Calculated properties

[r2SCAN] InGaZnO4 in the amorphous phase, Ga atom (bonded to 5 O and 1 H; to 5 O without the defect; 1.90 Å from the defect) at an O vacancy holding one H (charge -1; as H on metal; the missing O was bonded to 1 In, 1 Ga and 1 Zn; nearest metals In at 1.6 Å, Ga at 1.7 Å, Zn at 2.5 Å, Zn at 2.7 Å and Ga at 3.7 Å) (remark: not checked against measurements; a learned potential made the glass; metals trap two of the electrons, and in HSE06 such forms are almost never as stable as charge +1; without the cell's charged background, about 0.2 eV higher per unit of positive charge; with the core hole its sign may differ): initial-state Ga 1s binding energy relative to the average for gallium in the defect-free film = 0.17 eV, initial-state contribution to the Ga 1s binding energy shift, referenced to the same atom with no defect present = -0.31 eV